formula & space group & system & theory & ωp,intra [eV] \\
\hline
Hf3TaV3C3Cl8 & P3m1 & wavelength: 555, thickness: 200 & r²SCAN, from the optical spectrum & 2.00 \\
monoclinic Hf3ZrO & Cm & - & r²SCAN, from the optical spectrum & 2.40 \\
trigonal Sr2LaO3 & P-3m1 & - & r²SCAN, from the optical spectrum & 3.27 \\
(NH4)4NbW4O15 & P-4 & - & r²SCAN, from the optical spectrum & 3.91 \\
tetragonal SrCa2LaIr & P4/mmm & - & r²SCAN, from the optical spectrum & 2.71 \\
cubic CuSeS & P2_13 & - & r²SCAN+rVV10, from the optical spectrum & 3.97 \\
trigonal Mg12Ti3CO13N & P3m1 & wavelength: 555, thickness: 200 & r²SCAN, from the optical spectrum & 1.92 \\
tetragonal La4Se4I & I4/m & - & r²SCAN+rVV10, from the optical spectrum & 3.48 \\
tetragonal Ta2NbN4 & I4/mmm & - & r²SCAN+rVV10, from the optical spectrum & 6.69 \\
tetragonal K4Bi2O & I4/mmm & - & r²SCAN, from the optical spectrum & 4.89 \\
orthorhombic Y2HfN3 & Immm & - & r²SCAN, from the optical spectrum & 5.30 \\
Y3BiMgSe3 & Pm-3m & - & r²SCAN+rVV10, from the optical spectrum & 4.32 \\
Li2Cu5S5 & C2 & - & r²SCAN, from the optical spectrum & 3.67 \\
NiAs-type rhodium monotelluride & - & - & r²SCAN, from the optical spectrum & 5.81 \\
SrCa4Ir & I4/m & - & r²SCAN, from the optical spectrum & 2.94 \\
orthorhombic GaHfNBr & Pmmn & - & r²SCAN+rVV10, from the optical spectrum & 4.80 \\
Cu3ZnPo4 & I-42m & - & r²SCAN+rVV10, from the optical spectrum & 4.10 \\
rhombohedral Cu14Zn9Si3 & R3m & - & r²SCAN, from the optical spectrum & 4.23 \\
Mg3Zr12N16 & Im-3m & - & r²SCAN, from the optical spectrum & 5.03 \\
tetragonal Cu4AlS5 & I-4 & - & r²SCAN, from the optical spectrum & 2.97 \\
orthorhombic K2AgAu2 & Cmce & - & r²SCAN+rVV10, from the optical spectrum & 4.45 \\
trigonal Zr3C2Cl2 & P3m1 & - & r²SCAN, from the optical spectrum & 1.99 \\
Cs7Rb2AuO & Cmcm & wavelength: 633, thickness: 10 & r²SCAN, from the optical spectrum & 1.66 \\
monoclinic CuGe2AsTe & P2_1/c & - & r²SCAN+rVV10, from the optical spectrum & 3.33 \\
tetragonal Li5Sn2Bi & P4/nmm & wavelength: 1550, thickness: 10 & r²SCAN, from the optical spectrum & 5.16 \\
cubic Zr2CN & Fd-3m & - & r²SCAN, from the optical spectrum & 6.27 \\
rhombohedral Ba3La2Ge2Se4 & R-3m & - & r²SCAN+rVV10, from the optical spectrum & 2.00 \\
trigonal Y2NCl2 & P-3m1 & - & r²SCAN+D4, from the optical spectrum & 3.42 \\
rhombohedral Cu37Ga9Si6 & R3m & wavelength: 633, thickness: 10 & r²SCAN, from the optical spectrum & 3.31 \\
La2Ni2In & P4/mbm & - & r²SCAN, from the optical spectrum & 3.61 \\
hexagonal ZnSc3N2 & P6_3/mmc & - & r²SCAN, from the optical spectrum & 3.12 \\
cubic Sm2RhAg & Fm-3m & - & r²SCAN, from the optical spectrum & 5.29 \\